Computed values

Compound	Space group	Case	Method	Remark	Spin density integrated over the atom's Voronoi cell [electrons]
HfO$_{2}$	Pca2$_{1}$	complex of a Si substitutional on Hf and a F substitutional on O, charge 0, spin 1/2, on the O site with 3 Hf at a mean 2.10 Å, about C1 symmetry, nucleus: Si with 3 O at 1.69 to 1.72 Å, part of the defect and with the most spin	r²SCAN on HSE06 geometries	this charge is never the stable one; the electron may be partly the host's own	0.599
4H-SiC	P63mc	Ge on Si's site next to vanadium (V, which isn't a vacancy) on Si's site, 4H polytype, charge 0, spin 1/2, on the hexagonal site of Si and the quasi-cubic site of Si, about Cs symmetry, nucleus: Si with 4 C at 1.86 to 1.89 Å, 3.13 Å from the atom with the most spin, mean of 2 alike	PBEsol on HSE06 geometries	-	0.011